Simulation summary

Q: What does transition-state theory on HSE06-D3(BJ)//r2SCAN+rVV10 give for the reaction SbH3(g) → SbH2* + H* (dissociative adsorption) at the two atoms of one dimer (bare Ge and bare Ge) on clean Si(001)-(2×1) (2.36 nm² simulation cell) (remark: r2SCAN+rVV10 missed its lab check on barriers; a barrierless path may exist)?
A: The log10 of the rate constant of crossing the barrier in s⁻¹ (from the adsorbed state, 1000 °C) is 9.8.

Q: What does transition-state theory on ωB97M-V//r2SCAN+rVV10 with a CCSD(T) cluster correction give for the reaction O-SiH(NMe2)2* + H2O2 → O-Si(NMe2)2(OH)* + H2O (oxidant's insertion; following O-H* + SiH(NMe2)3 → O-SiH(NMe2)2* + HNMe2; the grafted Si is bonded to one O of the surface) on α-cristobalite SiO2(101) with 4.9 single Si-OH groups per nm² (1.63 nm² simulation cell) (remark: not checked against measurements)?
A: The log10 of the rate constant of crossing the barrier in s⁻¹ (from the adsorbed state, 300 °C) is 2.0 and the log10 of the rate constant of crossing the barrier in s⁻¹ (from the adsorbed state, 400 °C) is 3.7.

Task: estimate the transition-state theory on rev-vdW-DF2//r2SCAN+rVV10 result for the reaction SiH2Cl2(g) → SiHCl2* + H* (dissociative adsorption) at the two atoms of one dimer (bare Si and bare Si) on otherwise Cl-terminated Si(001)-(2×1) (2.36 nm² simulation cell) (remark: r2SCAN+rVV10 missed its lab check on barriers).
Answer: log10 of the rate constant of crossing the barrier in s⁻¹ (from the adsorbed state, 800 °C) 10.3 and log10 of the rate constant of crossing the barrier in s⁻¹ (from the adsorbed state, 1000 °C) 10.6